{"compound": "SnGeSi10", "space_group": "Cm, no. 8", "method": "vdW-DF-cx", "theoretical HOMO-LUMO energy gap ΔEHL [eV]": 0.162}
{"compound": "CsKTeCl6", "space_group": "F-43m, no. 216", "system": "neutral vacant Cl site, 36-atom cell", "method": "HSE06", "theoretical HOMO-LUMO energy gap ΔEHL [eV]": 1.688, "largest single-site spin moment (m_max) [μB]": 0.406}